First-principles data

Calculations on Ti₄Ni₇AgAl₄ (P4̄3m, #215) with HSE06 (remark: doubtful) yield an energy of mixing from TiAg2Al and TiNi2Al in the Fm-3m structure of 31.38 meV/atom.